First-principles data

[DFT-PBEsol] FePb (P6/mmm): density of states within about 0.2 eV of the Fermi level = 0.777 states/eV per atom, spin polarisation near the Fermi level = -26.20 %, largest spin moment on one atom = 2.281 μB
[DFT-r2SCAN] ordered Hg₀.₃₇₅Mg₀.₆₂₅S₀.₈₇₅Se₀.₁₂₅ (P3m1), (0001)-plane biaxial strain: +2%, cell clamped out of plane: hole mass (harmonic mean over directions) = 0.416 m_e, energy relative to the unstrained cell = 7.707 meV/atom, mean in-plane stress, positive in tension = 2.492 GPa
[r²SCAN+SOC] Mn8Sn (I4/mmm), +2% uniaxial strain along [001], other dimensions held: density of states within about 0.2 eV of the Fermi level = 1.046 states/eV per atom
[BEEF-vdW] WNb₅Al₂ (P4̄m2), lattice parameters set to WMo₅Al₂ values: computed band gap = 0.0 eV